DFT results

r2SCAN+rVV10 run on CdZn2Se2Te (P3m1), (11-20) surface, 6.3 Å film finished: valence band maximum below the vacuum level = 5.78 eV
BLYP run on Fe4RhPd4(1 0 0) surface (I4/mmm), thickness t = 7.9 Å finished: magnetization M = 1.57 μB/atom
SevenNet-l3i5+D3(BJ) (machine-learned potential) run on MgB2F8 (C2/m) finished: average volume per atom = 11.7 A^3/atom
r2SCAN+D3(BJ)-ATM run on Cu2Al (P-3m1) finished: average DOS within approximately ±0.2 eV of the Fermi level = 0.213 states/eV per atom
r²SCAN run on Zr2TiN2 (C2/m), neutral Zr vacancy (4-fold site), 30-atom cell, from the pure elements finished: formation enthalpy = 3.91 eV
GGA-PBEsol run on MgHg4Zn3S8 (P3m1), neutral sulfur vacancy defect (site 2 of 8), 48-atom supercell, referenced to the pure elements finished: formation enthalpy = 2.49 eV
r2SCAN+SOC run on Sc5GeSe2S3 (C2/m) finished: average volume per atom = 20.7 A^3/atom
r²SCAN run on La6NiSn2 (Fm-3m), (111) surface, 11.7 Å film finished: work function = 2.70 eV